Within HSE06+D3, monoclinic MgCdCl4 (P2/m) (metal: Al) is found to have a lower limit of the electrochemical stability window vs. Al of 0.39 V and a first-step Al uptake capacity of 192 mAh/g.